Computed values

According to HISS, a Ga dangling bond (backed by three As) with added H near the interface of Al2O3 on In0.5Ga0.5As(110) (In0.5Ga0.5As side of interface 2, the lower (110) face of In0.5Ga0.5As against Al2O3, 0.8 Å in) (remark: one site in one model; shallow levels aren't counted; a lower structure may be missing) has a stable charge state across the In0.5Ga0.5As band gap of 0.00 e.